DFT results

* Pt2Cu5 (C2/m): r2SCAN calculated density 13.26 g/cm³, energy above the lowest-energy combination of other phases 35 meV per atom, E<sub>coh</sub> 4.53 eV per atom, Fermi-level density of states 0.31 per eV per atom
* HfGe<sub>4</sub>O<sub>10</sub> (Pbcn, no. 60): r2SCAN calculated density 6.80 g/cm³, energy above the lowest-energy combination of other phases 54 meV per atom, E<sub>coh</sub> 5.50 eV per atom
* Y2PtGe (Amm2): r2SCAN calculated density 8.16 g/cm³, energy above the lowest-energy combination of other phases 15 meV per atom, E<sub>coh</sub> 5.63 eV per atom, Fermi-level density of states 0.41 per eV per atom
* SnS2 (Imma): r2SCAN+rVV10 calculated density 4.30 g/cm³, energy above the lowest-energy combination of other phases 184 meV per atom, E<sub>coh</sub> 3.54 eV per atom, Fermi-level density of states 0.01 per eV per atom; vs measured: SnS2 (P-3m1): density 4.6 g/cm³ (specific gravity relative to water), cohesive energy 3.49 eV per atom (heats of formation)